| Crystal | Case | Method | Remark | Harmonic freq. (intensity-weighted avg.) [cm-1] | ν̃_harm with H replaced by ²H [cm-1] |
|---|---|---|---|---|---|
| hydroxylated α-cristobalite SiO2(101) (single silanols, 4.9 OH/nm²) | band of the skeletal bend at CH bonded to two C and O (mixed with the rock of CH3 bonded to C; skeletal bend at Hf bonded to two Cl and three O; 2 modes per cell) at the reacting site after the step O-HfCl3* + iPrOH → O-HfCl2(OiPr)* + HCl (earlier: HfCl4 binds at O-H and loses Cl as HCl), 1.6 nm² supercell | r²SCAN+rVV10 | such values missed their lab check in r2SCAN+rVV10; the product may have lower forms | 458 | 414 |